Calculated properties

GGA-PBE gives Al5ScN6 (P31m, No. 157) a computed band-gap energy of 3.88 eV. PET-MAD-S 1.6 (machine-learned potential) predicts that Ta3GeSi5 (C2) has an average volume per atom of 14.5 Å^3/atom. GGA-PBEsol predicts that Sn2Mg4SiGeN8 (P1, No. 1) has a conduction-band effective mass of 0.21 m0. MACE-MPA-0 (machine-learned potential) gives the wurtzite zinc oxide (10-10) surface (8.4 Å film) an E_surf of 0.88 J m-2. EAM (force field) gives Au2Cu5 (C2/m) (remark: doubtful: it relaxed to a cell whose proportions differ from the given one's by over 8%) an average volume per atom of 12.9 Å^3/atom. In the lab, GaInP2 (phase not stated) shows a band gap of 1.83 eV (p-type layer in tandem cell). HSE06@PBE gives the GaInP2 (11-20) surface (P3m1, No. 156) (6.0 Å film) a computed band-gap energy of 1.72 eV. PET-MAD-S 1.6+D3(BJ) (machine-learned potential) predicts that the Al4GaAs5 (100) surface (I-4, No. 82) (4.5 Å film) has an E_surf of 1.56 J m-2. PBE0@PBE gives the BeLiAs (001) surface (P4/nmm, No. 129) (18.2 Å film) an electron affinity of 1.45 eV. DFT-LDA predicts that Bi8TeSe5 (P2/m, No. 10) (remark: doubtful: it includes the strain energy of another functional's geometry) has an E_f of -0.22 eV atom⁻¹. GGA-PBE predicts that the NiAl2 (11-20) surface (P-3m1, No. 164) (8.3 Å film) (remark: doubtful: the k-mesh, or the interpolation on it, may be too coarse) has a DOS within ~0.2 eV of EF of 0.545 states/eV per atom. Experimentally, BN (F-43m) has a band gap of 6.4 eV (zincblende, 300 K). r2SCAN meta-GGA gives c-boron nitride a computed band-gap energy of 4.99 eV. HSE06@PBE predicts that a sheet of Sb2Se2Te (R3m, No. 160) (3 layers) has a computed min. direct gap of 0.313 eV.